Simulation summary

Q: What does r²SCAN give for an O atom (bonded to 2 Ga and 1 Zn; 2.82 Å from the defect) at interstitial H (charge -1; as H on metal; nearest metals Ga at 1.6 Å, Zn at 1.7 Å, In at 3.3 Å, Ga at 3.4 Å and In at 3.4 Å) in amorphous InGaZnO4 of low density (5.24 g/cm³) (remark: not checked against measurements; a learned potential made the glass; usually not the lowest form at this charge; without the cell's charged background, about 0.2 eV higher per unit of positive charge; with the core hole its sign may differ)?
A: The O 1s XPS binding energy shift (initial-state approximation) referenced to the mean of all O sites in the defect-free film is -0.26 eV and the O 1s BE shift (initial state only, same atom, defective minus pristine) is -0.27 eV.